Calculated properties

At the Boltzmann equation in r²SCAN level, CaCuAs (space group P63/mmc) (temperature: 300) shows an average lattice thermal conductivity at 300 K (r2SCAN) of 5.24 W/(m K).
At the Boltzmann equation in r²SCAN+U level, ZnNiF₆ (space group P312) (temperature: 300) shows an average lattice thermal conductivity at 300 K (r2SCAN) of 6.67 W/(m K).